1. LaZr₈ intermetallic [I4/mmm, No. 139], (001)-oriented surface, 4.5 Å film: PBEsol surface formation energy 1.28 J m⁻²
2. HgZn2Se3 [Cc], (010) surface, 6.2 Å film: r2SCAN+rVV10 theoretical E_gap 1.73 eV
3. MgPd6Ga8 [R-3]: r2SCAN+SOC density of electronic states g(E) within roughly 0.4 eV on either side of the Fermi level 0.260 states/eV per atom
4. NiGaAlO4 [Imma], neutral Ga-on-Ni antisite, 28-atom cell, from the pure elements: HSE06 (remark: not the ground state; doubtful: it includes the strain energy of another functional's geometry) energy of formation 1.93 eV
5. strontium tantalum oxide (Sr₂Ta₅O₉) [P4/mmm, No. 123], neutral V(O) (site 1 of 4), 32-atom cell: r²SCAN avg. 1NN radial relaxation around the defect (+ outward, − inward) -0.004 Å, maximum host-atom displacement 0.038 Å
6. V3Fe [Pm-3n], Mn substituting for Fe, 1 in 8: OFR2 (remark: doubtful: it includes the strain energy of another functional's geometry) energy of substitution 0.13 eV
7. dihafnium sulfide(112̄0) [P3̄m1, No. 164], 5.1 Å film: r²SCAN work function φ 3.51 eV
8. tantalum vanadium oxide (Ta₂VO₆) [P4₂/mnm, No. 136], Ru(V), 1 in 4: GW (G0W0@r2SCAN) (remark: not the ground state) theoretical widest DOS gap near the Fermi level EF 0.765 eV, theoretical HOMO-LUMO energy gap ΔEHL 0.765 eV
9. GaAlPAs [P3m1, No. 156], Ge(P), 1 in 9: PBEsol (remark: doubtful) total spin moment ms of the cell 0.120 μ_B, maximum site-projected spin moment 0.009 μ_B
10. Bi2Al4O9 [Pbam], Cr substituting for Bi, 1 in 4: r²SCAN (remark: doubtful: two programs disagree under PBEsol) maximum site-projected spin moment 2.447 μ_B
11. RuCoGa₂ intermetallic [Fm3̄m, No. 225], neutral V(Ga), 32-atom cell: r²SCAN avg. 1NN radial relaxation around the defect (+ outward, − inward) 0.012 Å, maximum host-atom displacement 0.063 Å
12. V3Ni [Pm-3n]: AM05 density of electronic states g(E) within roughly 0.4 eV on either side of the Fermi level 1.346 states/eV per atom
13. YMnPt₆ intermetallic [P4/mmm, No. 123], neutral Hᵢ, 32-atom cell, from the pure elements: SevenNet-0 (machine-learned potential) energy of formation 0.32 eV
14. Au₅In intermetallic [P2/m, No. 10], neutral In(Au) (site 2 of 3), 36-atom cell: PBEsol density of electronic states g(E) within roughly 0.4 eV on either side of the Fermi level 0.291 states/eV per atom
15. RbK2IrH6 [Fm-3m], neutral H vacancy, 30-atom cell, from the pure elements: PBEsol energy of formation 1.62 eV
16. Bi₂Sb₂Ga₂Te₉ [C2/m, No. 12]: rVV10 formation energy per atom -0.15 eV atom⁻¹